We ran r2SCAN on r2SCAN+rVV10 geometries on an O atom (bonded to C and Si; one of 3 alike) of intact adsorbed Si(OEt)4 on dehydrated a-SiO<sub>2</sub> (strained, exposed Si sites, 1.4 free OH nm⁻²) (coverage 0.69 × 10¹⁴ cm⁻²) (remark: one small patch, and a learned potential made the glass; the surface is metastable, as it has a lower form; at best metastable, as a reacted form is lower) and found that its O Bader charge (ground state) is -1.39 e, its Bader atomic charge q(O) in the core-hole final state, hole charge counted is -0.78 e, its number of electrons gained by the adsorbate on core-hole formation from Bader analysis, which overestimates the charge transfer is 0.07 and its spread of the O 1s initial-state shifts across like atoms (highest minus lowest) is 0.23 eV.